DFT results

We ran vdW-DF3-opt2 on Si₃Ge₂Sn (I4̄m2, No. 119) ([001] axis strained by -3.6%, remaining dimensions unchanged) (remark: doubtful: the gap is so narrow that the bands may be crossed or inverted) and found that its calculated minimum direct band gap is 0.060 eV.

We ran r²SCAN+D3(BJ) on ordered Zr₀.₅Ti₀.₅PtSi (P4̄m2, No. 115) ((100) in-plane biaxial strain of -1.6%) and found that its calculated minimum direct band gap is 1.303 eV.

We ran WC on ordered Sn₀.₂₅Si₀.₇₅ (P4̄m2, No. 115) (under 1 GPa pressure) (remark: doubtful: the gap is so narrow that the bands may be crossed or inverted) and found that its calculated minimum direct band gap is 0.395 eV.

When Li2NaTaS4 (P-42m) (+1.5% biaxial strain in the (001) plane) is calculated with r2SCAN meta-GGA, the calculated minimum direct band gap is 3.673 eV.

When YTlSSe (P6̄m2, No. 187) (uniaxial [0001] strain of -1.2%) is calculated with LC-ωPBE, the calculated minimum direct band gap is 7.351 eV, the total energy per atom referenced to zero strain is 0.911 meV/atom and the uniaxial stress (tension positive) is -0.882 GPa.

When LuCuO2 (R-3m) (+2% biaxial strain in the (10-10) plane, other dimensions held) is calculated with HSE06 hybrid DFT, the calculated minimum direct band gap is 4.150 eV, the total energy per atom referenced to zero strain is 12.14 meV/atom and the average in-plane normal stress (+ tensile, − compressive) is 6.329 GPa.

We ran MGGAC on SnSeS (P2/m, No. 10) and found that its calculated minimum direct band gap is 1.874 eV.

When Tl₂BaSn₂Te₄ (C2/m, No. 12) (uniaxial [010] strain of +1.5%) is calculated with HSE06 hybrid DFT, the calculated minimum direct band gap is 1.162 eV.

When Sr2ScNbO6 (Fm-3m) is calculated with N12, the calculated minimum direct band gap is 2.827 eV.

We ran SCAN0 on RbMg3ZnPAs2 (Pmm2) (on the lattice of CsMg3ZnPAs2) and found that its calculated minimum direct band gap is 2.670 eV.

When GeHfO₄ (C222₁, No. 20) is calculated with HSE03, the calculated minimum direct band gap is 5.926 eV.

We ran HSE06 hybrid DFT on NaScSe2 (R-3m) and found that its calculated minimum direct band gap is 3.077 eV.

In the lab, Zn3N2 (Ia-3) shows an optical gap of 1.52 eV (film, direct transition assumed, optical absorption). We ran HSE06 hybrid DFT on trizinc dinitride (Zn₃N₂) (R3̄c, No. 167) and found that its calculated minimum direct band gap is 1.016 eV.

When CaAl₂As₂ (R3̄m, No. 166) is calculated with evGW@r²SCAN, the calculated minimum direct band gap is 1.965 eV.

We ran LC-ωPBE on BaSrAgBi (F4̄3m, No. 216) and found that its calculated minimum direct band gap is 3.503 eV.

Experiment gives CuAlSe2 (I-42d) a band gap of 2.67 eV (direct). When copper aluminium diselenide (CuAlSe₂) (P6₃/mmc, No. 194) is calculated with DSH, the calculated minimum direct band gap is 2.579 eV.